Si₀.₅Ge₀.₅(100)-2×1 with one Cl saturating the dangling bond of each dimer atom, etch step (*Si)2GeCl2 → the surface without it + GeCl2(g) (GeCl2 leaving; once the site has reacted with 1 HCl), at the Ge that starts bonded to Cl at 2.17, Cl at 2.19, Si at 2.41 and Si at 2.43 Å, whose 2.43 Å bond breaks, whose 2.41 Å bond breaks, 1.22 nm² cell by r²SCAN+rVV10 (remark: includes the strain of a crowded layer; one random arrangement of the alloy) → post-reaction outward dipole of the simulation cell minus that of the pre-reaction surface (any gas-phase product excluded) 0.07 e Å